DFT results

crystal	space group	method	remark	E_f [eV per atom]	lab value
AgVO2F2	P2_1/m, #11	PBE+U	-	-2.11	-
TaFe2	Fd-3m, #227	GGA-PBE	doubtful: it includes the strain energy of another functional's geometry	-0.19	TaFe2 (P63/mmc): formation enthalpy = -13.8 kcal/mol, or -0.199 eV/atom (298 K)
AuCoPO4	Cmcm, #63	PBE+U	-	-1.58	-
Pb3ZrHf2O9	P4/mmm, #123	GGA-PBE	doubtful: it includes the strain energy of another functional's geometry	-2.45	-
TaMo3C4	Cmmm, #65	TPSS	doubtful: it includes the strain energy of another functional's geometry	-0.11	-
NiZnTe2	R3m, #160	GGA-PBE	doubtful: it includes the strain energy of another functional's geometry	-0.14	-
ordered MgS0.5Se0.5	P3m1, #156	WC	-	-1.36	-
B8N7P	Fmm2	vdW-DF-cx	doubtful: it includes the strain energy of another functional's geometry	-1.07	-
ScBiAl2O6	R3, #146	GGA-PBE	doubtful: it includes the strain energy of another functional's geometry	-2.56	-
HfNbVTiO8	Pmmm	GGA-PBEsol	-	-2.89	-
CsSr4	R-3m, #166	r²SCAN	-	0.07	-
Hg2PCl	R3m, #160	SevenNet-l3i5 (machine-learned potential)	-	-0.17	-